Computed values

- Zn3WN4 (P-43m), temperature: 300: HSE06 κ$_{L}$ along c at 300 K (HSE06, phonon BTE) 39.81 W/(m K)